Calculated properties

| compound | method | theoretical onset above band gap [eV] | onset of direct absorption at 10 per μm [eV] | direct absorption at 589 nm [per μm] | efficiency of an ideal solar cell 0.5 μm thick by direct absorption [%] |
|---|---|---|---|---|---|
| 2H-chromium disulfide | r²SCAN+rVV10 shifted to the HSE06 gap | 0.13 | 1.10 | 15 | 27.3 |